[HSE06 ΔSCF] SiO2 on the polar faces of 4H-SiC (model 4), C atom (bonded to 1 C at 1.52 Å and 3 Si at 1.96 to 2.01 Å; 1.6 Å from the defect's centre; 1.3 Å into the 4H-SiC from the interface at the Si face (0001) of 4H-SiC) at a regular C-C bond with added F (charge +1; 0.2 Å into the 4H-SiC from the interface at the Si face (0001) of 4H-SiC) in a stack (remark: atoms' shifts narrowly missed their lab check; one small model of the interface; the passivant doesn't stay bonded at the defect; a bond of the stack has broken; the named bond stays whole, and another breaks): C 1s core-level shift relative to the same atom in the defect-free structure = 1.02 eV